Computed values

formula  symmetry  case  functional  remark  result
polar orthorhombic (Pca21) HfO2 with Al on 3.12% of the cation sites, Gd on 3.12% of the cation sites and compensating vacancies on 1.56% of the O sites  -  stress-free, one quasi-random Hf30AlGdO63 cell  hybrid DFT (HSE06)  not checked against measurements; 4f levels left out  calculated energy gap (counting any defect levels) 5.5 eV
scission of surface-bound CCHCH(C)O into surface-bound CCHO and CHC on Ir(211)  -  -  rev-vdW-DF2  not checked against measurements  ΔE of reaction with adsorbates at infinite separation -0.99 eV
monoclinic HfO<sub>2</sub>  P2<sub>1</sub>/c, No. 14  substitutional Sn on the Hf site (Sn<sub>Hf</sub>), charge +1, spin 1/2, about C1 symmetry, nucleus: O with 3 Hf at 2.03 to 2.16 Å, 2.82 Å from the atom with the most spin  DD-PBE0 on HSE06 geometries  -  isotropic ¹⁷O hyperfine constant A<sub>iso</sub> -6.83 MHz; electron–nuclear dipolar coupling constant T for ¹⁷O (A∥ = A<sub>iso</sub> + 2T) -9.28 MHz; e²qQ/h for ¹⁷O -1.27 MHz; ∫(ρ↑ − ρ↓) dV over the atom's Voronoi cell 0.053 electrons
BuNH2 adsorbed on amorphous Si3N4 with 4.3 NH2 and 4.3 NH per nm²  -  molecular adsorption, coverage 0.86 nm⁻²  r²SCAN+rVV10  one small patch, and a learned potential made the glass; the surface is metastable, as it has a lower form; a bond of the surface opens  shortest N-Si bond length between adsorbate and surface 1.89 angstrom; shortest H···N hydrogen-bond distance in N-H···N, adsorbate as donor 1.89 angstrom; largest change in carbon-nitrogen bond length on adsorption 0.030 angstrom; largest change in nitrogen-hydrogen bond length on adsorption 0.030 angstrom
polar orthorhombic (Pca21) Hf0.5Zr0.5O2 with Ce on 6.25% of the cation sites  -  (001) film at +3% biaxial strain, one quasi-random Hf15Zr15Ce2O64 cell, single domain, axis 1 the long one and 3 along the polarization as counted from fluorite  DFT-LDA  not checked against measurements  d33,f (clamped film, out-of-plane) -7.96 pm/V
hexagonal La2O3  P-3m1  Rh on La's site  r²SCAN with HSE06 band edges  less sure for a partly filled d or f shell; r2SCAN misplaces the host's 4f levels; the host's gap may be too narrow  transition level ε(+3/+2) measured from the VBM 1.05 eV; transition level ε(+3/+2) measured down from the CBM 4.23 eV; acceptor ionization energy (0/-1) 2.34 eV; transition level ε(0/-1) measured down from the CBM 2.95 eV; transition level ε(-1/-2) measured from the VBM 2.91 eV; transition level ε(-1/-2) measured down from the CBM 2.37 eV
gas-phase EI fragmentation CH<sub>3</sub>Cl + e⁻ → [CH<sub>3</sub>]⁺ + Cl + 2e⁻  -  -  ωB97M-V//ωB97X-D3(BJ)  -  thermodynamic energy threshold E<sub>thr</sub> at 0 K 13.32 eV
amorphous In-Ga-Zn oxide (In:Ga:Zn = 1:1:2)  -  Zn atom (bonded to 4 O at 1.92 to 2.01 Å), defect-free, quenched sample 1  HSE06 on r²SCAN geometries  such values missed their lab check; a learned potential made the glass  ⁶⁷Zn quadrupolar coupling constant C_Q 20.9 MHz
interstitial H at the coincidence interface of C54 TiSi2(001) with Si-terminated 3C-SiC(111)  -  one solute atom per 0.59 nm², matched at 3:7 surface cells, rotated by 10.7°, SiC strained by 1.6% and 1%, with a the shortest axis and c the longest  DFT (r2SCAN)  this method missed its lab check; an idealized interface, with no sites tried inside the SiC  change in Griffith work of interfacial separation per solute atom (Rice-Wang, negative if embrittling), solute on the TiSi<sub>2</sub> fracture surface -0.49 eV; ΔW<sub>sep</sub> (solute on the TiSi<sub>2</sub> fracture surface) -0.13 J/m2
InGaZnO<sub>4</sub>  P2/m, No. 10  substitutional vanadium on the Ga site, ordered-cation model, N↑ − N↓ equivalent to 0 μB at q = +2 and 1 μB at q = +1  DFT (r2SCAN)  such energies were too low in their lab check  vertical defect-to-conduction-band transition energy, initial charge +1 1.64 eV; vertical emission energy for radiative hole capture at charge state +1 0.15 eV
Al(hfac)(CH3)2 adsorbed on Ru(0001)  -  hfac: hexafluoroacetylacetonate  rev-vdW-DF2  this method missed its lab check on binding energies; some starts fell apart, so it may be short-lived  harmonic Gibbs free energy of adsorption at 10 Pa and 200 °C -1.13 eV; harmonic Gibbs free energy of adsorption at 10 Pa and 300 °C -0.77 eV; harmonic Gibbs free energy of adsorption at 10 Pa and 400 °C -0.43 eV
bare Si(100), with buckled dimers (p(2×2))  -  Si atom (in SiH3; bonded to 3 H, and to Si of the surface) of reacted SiH4 (split into SiH3 (on Si) and H (on Si)), coverage 0.85 per nm²  r²SCAN+rVV10  other products may be lower  min. Si-H bond distance 1.48 angstrom; length of the longest silicon–hydrogen bond 1.49 angstrom; bond distance r(Si–Si) to the surface 2.34 angstrom; height relative to the topmost heavy atom of the surface before adsorption 1.9 angstrom